| Crystal | Symmetry | Case | Functional | Remark | Result |
|---|---|---|---|---|---|
| tetragonal Al4PdSi(1 1 0) | No. 141 | thickness t = 10.5 Å | r²SCAN+SOC | doubtful | density of states within about 0.2 eV of the Fermi level 0.322 states/eV per atom |
| tetragonal PtEuGe3(1 0 0) | No. 107 | thickness t = 6.7 Å | DFT-PBEsol | doubtful | density of states within about 0.2 eV of the Fermi level 1.114 states/eV per atom |
| tetragonal ZnNiYSi2(1 0 0) | No. 119 | thickness t = 7.8 Å | DFT-r2SCAN | - | density of states within about 0.2 eV of the Fermi level 0.488 states/eV per atom |
| hexagonal Sn3Co2(0001) | No. 194 | thickness t = 6.3 Å | optB88-vdW | doubtful | density of states within about 0.2 eV of the Fermi level 0.633 states/eV per atom |
| monoclinic ReW2S5Se | No. 8 | sheet, 2-layer slab | LDA (VWN) | - | density of states within about 0.2 eV of the Fermi level 0.442 states/eV per atom |
| monoclinic La6PSb5(0 1 0) | No. 12 | thickness t = 20.3 Å | DFT-PBEsol | - | density of states within about 0.2 eV of the Fermi level 0.297 states/eV per atom |
| hexagonal InAgSr(10-10) | No. 189 | thickness t = 20.2 Å | HISS | - | density of states within about 0.2 eV of the Fermi level 0.482 states/eV per atom |
| AlMoSb | - | (100) film, roughly 9 angstroms thick | DFT-r2SCAN | - | density of states within about 0.2 eV of the Fermi level 0.747 states/eV per atom |
| orthorhombic CrB(1 0 0) | - | thickness t = 8.7 Å | DFT (LDA) | - | density of states within about 0.2 eV of the Fermi level 0.801 states/eV per atom |
| NbW | - | (111) film, about 7 Å thick, with V for the outermost Nb | DFT-PBEsol | - | density of states within about 0.2 eV of the Fermi level 1.347 states/eV per atom; spin polarisation near the Fermi level -14.11 %; largest spin moment on one atom 0.697 μB |
| tetragonal AgSrGe3(1 0 0) | No. 107 | thickness t = 6.8 Å | DFT-PBEsol | doubtful | density of states within about 0.2 eV of the Fermi level 0.411 states/eV per atom |
| tetragonal NbF4 | No. 139 | - | optPBE-vdW | doubtful: the average over energy may be far from the value at the Fermi level itself, and can even change the other way | density of states within about 0.2 eV of the Fermi level 0.655 states/eV per atom |
| tetragonal In2SbTe(1 1 0) | No. 123 | thickness t = 12.2 Å | DFT-r2SCAN | - | density of states within about 0.2 eV of the Fermi level 0.308 states/eV per atom |
| trigonal MoVC | No. 156 | - | DFT-HSE06 | - | density of states within about 0.2 eV of the Fermi level 0.384 states/eV per atom; mean Fermi velocity 5.933 10⁵ m/s |
| Cu2YLiP2 | - | (10-10) film, around 14 angstroms thick, outermost copper swapped out for gold | DFT-HSE06 | - | density of states within about 0.2 eV of the Fermi level 0.070 states/eV per atom |
| orthorhombic SnRh5 | No. 65 | - | DFT-r2SCAN | - | density of states within about 0.2 eV of the Fermi level 1.142 states/eV per atom |
| cubic LuB12(0 0 1) | No. 225 | thickness t = 11.1 Å | rev-vdW-DF2 | - | density of states within about 0.2 eV of the Fermi level 0.174 states/eV per atom |
| Nd2Fe2O3Se2 | I4/mmm | (100) surface, 3.9 Å film | PBEsol+SOC | - | density of states within about 0.2 eV of the Fermi level 0.858 states/eV per atom; largest spin moment on one atom 3.214 μB; largest orbital moment on one atom, in size 1.738 μB |
| cubic AlCuPtTi(1 1 0) | No. 216 | thickness t = 4.3 Å | mTASK | - | density of states within about 0.2 eV of the Fermi level 0.539 states/eV per atom |
| orthorhombic PtIr5 | No. 65 | - | rev-vdW-DF2 | - | density of states within about 0.2 eV of the Fermi level 1.010 states/eV per atom |
| rhombohedral Sn2Ca | No. 166 | - | mBEEF | - | density of states within about 0.2 eV of the Fermi level 0.170 states/eV per atom; mean Fermi velocity 4.216 10⁵ m/s |
| tetragonal In3ZnBa(1 0 0) | No. 107 | thickness t = 9.4 Å | r²SCAN+rVV10 | - | density of states within about 0.2 eV of the Fermi level 0.566 states/eV per atom |
| tetragonal Pd3Mo(1 0 0) | No. 139 | thickness t = 5.7 Å | DFT (LDA) | - | density of states within about 0.2 eV of the Fermi level 1.275 states/eV per atom |
| tetragonal Cu4HfY(1 0 1) | No. 123 | thickness t = 9.3 Å | SG4 | - | density of states within about 0.2 eV of the Fermi level 0.766 states/eV per atom |